DFT results

CsCo2Cl5 (space group Cmmm)
functional: r2SCAN+U+rVV10
maximum local magnetic moment: 2.65 μ_B
magnetization: 0.00 T
E(lowest non-FM order) − E(FM): -59.9 meV per magnetic atom

iridium manganese germanide (Ir2MnGe) (space group Fm-3m)
functional: r²SCAN
atomic volume: 14 Å³/atom

EuGe (space group Cmcm)
functional: GGA-PBE
atomic volume: 26 Å³/atom

CF-type NaAlSiO4
functional: r²SCAN
ΔE_f: -2.8 eV atom⁻¹
observed: NaAlSiO4 (nepheline, P63): formation enthalpy -2092.8 kJ/mol (298 K)

titanium chromium hydride (TiCr2H6) (space group Immm), without spin polarization
functional: r²SCAN
atomic volume: 6 Å³/atom

barium iridium germanide (Ba3Ir4Ge4) (space group I-43m)
functional: r²SCAN
crystallographic density D_x: 10.04 g/cm3
energy above the convex hull of competing phases: 73 meV per atom
cohesive energy: 5.16 eV atom⁻¹
Fermi-level density of states: 0.57 per eV per atom

hafnium cobalt rhodium arsenide (Hf3CoRh2As3) (space group P3m1)
functional: HSE
computed bandgap: 1.3 eV

cesium calcium hydride (Cs2CaH4) (space group I4/mmm)
functional: GGA-PBE
computed E_g^dir: 3.04 eV